With optB86b-vdW, we obtain for Ta2BS2 in P-3m1 a magnetic moment of 0.00 μB per atom. With DFT (r2SCAN), we obtain for the (100) facet of orthorhombic Ca2PdH4 (calcium palladium hydride) in Pnma, #62 a surface energy of 0.76 J/m².